With r²SCAN+rVV10, we obtain for SOCl2 adsorbed on the fluorinated m-HfO2(-111) surface with a surface F density of 18.3 nm⁻² (molecularly adsorbed at 0.76 per nm²) (remark: the surface is metastable, as it has a lower form; a bond of the surface opens) a shortest bond from adsorbate O to surface Hf of 2.33 Å, a largest change in S-Cl bond length on adsorption of -0.057 Å and a largest change in S-O bond length on adsorption of 0.026 Å.